DFT results

Pa2Os3Si [R-3m] was studied in r²SCAN, where its imaginary part of the interband dielectric function at 3 eV equals 22 and its imaginary part of the interband dielectric function at 5 eV equals 12.